First-principles data

PBEsol+D3(BJ) gives C<sub>4</sub>H<sub>12</sub>Br<sub>2</sub>CuN<sub>20</sub> in P4nc (in the C<sub>4</sub>H<sub>12</sub>Cl<sub>2</sub>CuN<sub>20</sub> lattice) a magnetic moment of 0.03 μ_B/atom. DFT (PBEsol) predicts that Al6 Cr1 Hf1 in P4/mmm has a computed band gap of 0.00 eV. AM05 gives Al1 Co2 Si2 in P-3m1 a density of states within about 0.2 eV of the Fermi energy of 0.293 states/eV per atom. r2SCAN meta-GGA gives α-NbO2 in I41/a (+3.6% shear strain between [001] and [110]) a wavenumber of the lowest-lying optical phonon at the Brillouin zone centre (negative if imaginary) of 72.38 1/cm. vdW-DF2 predicts that Ce2 In8 Pd1 in P4/mmm (at 4 GPa) has a density of states within about 0.4 eV of the Fermi energy of 1.265 states/eV per atom, a spin polarization around the Fermi energy of 38.59 % and a largest local magnetic moment (spin contribution) of 0.605 μ_B. DFT (PBEsol) predicts that MnCo2Al in Fm-3m (+0.75% biaxial strain in the (001) plane) has a V/N of 11.2 Å³/atom. SevenNet-0 (machine-learned potential) predicts that an isolated sheet of niobium disulfide (NbS<sub>2</sub>) (remark: without LO-TO splitting) has a highest-frequency Γ mode without LO–TO splitting of 343 1/cm. HSE06 hybrid DFT predicts that Al2 Ga3 P2 Sb3 in I-4m2 has a computed band gap of 0.92 eV. DFT (PBEsol) predicts that Cu7 W6 in R-3m has a V/N of 13.1 Å³/atom. HSE06 hybrid DFT gives Co1 Fe5 Ni2 Pd2 in P4/mmm ((001)-plane biaxial strain: +1%) (remark: doubtful: it relaxed to a cell whose proportions differ from the given one's by over 8%) a V/N of 13.1 Å³/atom. rVV10 gives Nb3VTe8 in P-6m2 a ΔE<sub>f</sub> of -0.34 eV atom⁻¹. DFT (PBEsol) gives Cu1 Pd1 Ti4 in P4/mmm (in the Zr<sub>4</sub>PdCu lattice) a stiffness matrix element C33 of 56.14 GPa, a stiffness matrix element C44 of 43.63 GPa, a Hill-averaged Poisson ratio of 0.204, a longitudinal sound velocity v<sub>l</sub> (polycrystalline) of 4.061 km s⁻¹, a transverse sound velocity v<sub>t</sub> of the polycrystalline aggregate of 2.476 km s⁻¹ and a Debye temperature from elastic wave velocities of 304.9 K. DFT (PBEsol) predicts that CoPtNi3Al5 in I4mm (+3% biaxial strain in the (001) plane) has a V/N of 12.3 Å³/atom. PBEsol+DMFT predicts that Mo2 O8 Ta1 W1 in P2/m has a largest lasting magnetic moment of any d shell in the paramagnetic regime of 0.579 μ_B, a largest instantaneous d-shell magnetic moment of 1.772 μ_B and a quasiparticle mass renormalisation of 1.496. r2SCAN meta-GGA gives Ba1 N3 Ru1 in Pmc2<sub>1</sub> a density ρ of 5.093 g/cc, a ⟨d<sub>NN</sub>⟩ of 1.772 Å, a unit-cell edge length a of 4.042 Å, a cell length b of 7.485 Å, a unit-cell edge length c of 6.045 Å and a mean distance between the ruthenium site and the 3 closest atoms of 1.851 Å. DFT (PBEsol) gives Ag1 Nb2 in Fmmm a V/N of 17.1 Å³/atom.